Task: estimate the r2SCAN + SOC result for ordered PtTe0.5Se1.5 in C2/m (remark: The undoped crystal's own electrons and holes change the coefficient by 10 μV/K or more up to 10²⁰ per cm³ at 300 K, up to 10²⁰ at 600 K and up to 10²¹ at 900 K, and the second set's often at heavier doping and lower temperature too. Those values, of which some even have their sign reversed, hang on the gap, and on giving electrons and holes the same relaxation time. r2SCAN usually makes a gap too narrow. HSE06 gives these bands a gap of 0.30 eV).
Answer: σ/τ (no doping, third principal direction, T = 300 K) 0.60 ×10¹⁸ per Ω m s, σ/τ (no doping, third principal direction, T = 600 K) 3.1 ×10¹⁸ per Ω m s and σ/τ (no doping, third principal direction, T = 900 K) 6.6 ×10¹⁸ per Ω m s